Calculated properties

Crystal & System & Functional & Remark & Result \\
\hline
aqueous reaction GeH₃-OH + HF₂⁻ (Ge–O bond scission) & 3 additional explicit water molecules, 1 M etchant, associative mechanism & ωB97M-V/SMD//B3LYP-D4 & this method missed its lab check; rough, as its top isn't a saddle & ΔG‡ at 25 °C (maximum rise in G from the reactants or any prior minimum) 55.9 kJ mol⁻¹; log10(k_Eyring/s⁻¹) per bond at 25 °C with 1 mol/L etchant 3.0; log_10 of the per-bond second-order Eyring rate constant (M⁻¹ s⁻¹) at 25 °C in the dilute limit 3.0 \\
the aqueous cleavage of the Si-O bond of Si(OSiH3)2(OH)-OSiH3 (a cluster model of SiO2) by water (helped by H3PO4) & 3 further explicit waters, etchant at 1 mol/L, an alternative to the lowest path found, associative path & PBE0-D3(BJ)/SMD//B3LYP-D4 & this method missed its lab check & ΔG‡ at 25 °C (maximum rise in G from the reactants or any prior minimum) 91.2 kJ mol⁻¹ \\
Si-O bond-breaking step in wet etching of SiO₂ (modeled by the Si(OSiH₃)(OH)F-OSiH₃ cluster) by liquid water & neat H₂O, associative path, 3 added explicit H₂O & r²SCAN-D4/SMD//B3LYP-D4 & this method missed its lab check & ΔG‡ at 25 °C (maximum rise in G from the reactants or any prior minimum) 49.3 kJ mol⁻¹; common logarithm of the transition-state theory (TST) rate per bond per second in pure water at 25 °C 4.2 \\
wet-etch step in which aqueous HF cleaves the Ge-Ge bond of the GeH(SiH₃)₂-GeH₃ cluster representing SiGe & 3 extra explicit H2O, [etchant] = 1 M, direct route, no adduct & r²SCAN-D4/SMD//B3LYP-D4 & this method missed its lab check; ωB97M-V's barriers for Ge and SiGe are far above those from measured etch rates & ΔG‡ at 25 °C (maximum rise in G from the reactants or any prior minimum) 164.6 kJ mol⁻¹; log10(k_Eyring/s⁻¹) per bond at 25 °C with 1 mol/L etchant -16.0 \\
the aqueous cleavage of the Si-Si bond of SiH2(OH)-Si(SiH3)2GeH3 (a cluster model of SiGe) by HF & 3 further explicit waters, etchant at 1 mol/L, associative path & r²SCAN-D4/SMD//B3LYP-D4 & this method missed its lab check & ΔG‡ at 25 °C (maximum rise in G from the reactants or any prior minimum) 57.4 kJ mol⁻¹; log10(k_Eyring/s⁻¹) per bond at 25 °C with 1 mol/L etchant 2.7 \\
aqueous oxidation of the Si-Si bond of Si(SiH3)(NH2)(OH)-SiH3 (a cluster model of silicon with nitrogen) by peracetic acid & multistep oxidation in 1 M etchant with 3 extra explicit solvent waters & r²SCAN-D4/SMD//B3LYP-D4 & this method missed its lab check & ΔG‡ at 25 °C (maximum rise in G from the reactants or any prior minimum) 33.8 kJ mol⁻¹; log10(k_Eyring/s⁻¹) per bond at 25 °C with 1 mol/L etchant 6.9 \\
H₃PO₄-induced splitting of Al(OH)₂(H₂O)-OAl(OH)₂(H₂O) (Al₂O₃ model cluster) at its Al–O bond under aqueous conditions & 3 additional explicit H₂O, etchant at 1 mol L⁻¹, path starting with binding of the new group at the metal center & r²SCAN-D4/SMD//B3LYP-D4 & this method missed its lab check; the metal has fewer neighbors than in many solids, so may react far more easily than its film; the metal may hold too few waters; ωB97M-V's barriers on metals are below measured ones; forms with a further bridge, which can be much lower, were left out & ΔG‡ at 25 °C (maximum rise in G from the reactants or any prior minimum) 47.8 kJ mol⁻¹; log10(k_Eyring/s⁻¹) per bond at 25 °C with 1 mol/L etchant 4.4 \\
the aqueous cleavage of the Si-O bond of Si(OH)3-OSiH3 (a cluster model of SiO2) by water (helped by HF) & 3 further explicit waters, etchant at 1 mol/L, associative path & ωB97M-V/C-PCM//B3LYP-D4 & this method missed its lab check & ΔG‡ at 25 °C (maximum rise in G from the reactants or any prior minimum) 96.5 kJ mol⁻¹; log10(k_Eyring/s⁻¹) per bond at 25 °C with 1 mol/L etchant -4.1 \\